Zr3PtNiAgAl3 in P-6 by r2SCAN → density 7.584 g/cm³, mean distance to the nearest neighbour 2.621 Å, lattice constant a 6.770 Å, lattice constant c 3.951 Å, mean distance from the Ag site to its 9 nearest neighbours 2.818 Å
Ti2Te3 in R-3, +1.5% (10-10) biaxial strain by r2SCAN → lattice constant c 19.30 Å, density 6.144 g/cm³, mean distance to the nearest neighbour 2.780 Å, shortest distance from Ti to its first shell of neighbours 2.773 Å, longest distance from Ti to its first shell of neighbours 3.083 Å, strain normal to the (10-10) plane -0.932 %
NbSn2S3Te2Se in Cm by r²SCAN+rVV10 (remark: doubtful) → density of states within about 0.2 eV of the Fermi level 0.345 states/eV per atom
Pb5S6 in C2/m by HSE06 → computed band gap 0.0 eV
CaZrSO6 in P312 by PET-OMat-S (machine-learned potential) (remark: without LO-TO splitting) → top optical phonon 723 cm⁻¹
ordered GaBr1.5I1.5 in P-6, 3 GPa by rev-vdW-DF2 → computed band gap 1.8 eV
Li2InGaSe4 in I-42m by evGW0@PBEsol → computed band gap 1.9 eV
Ag2ZnSnS2Te2 in Ama2 by LDA → density of states within about 0.4 eV of the Fermi level 0.361 states/eV per atom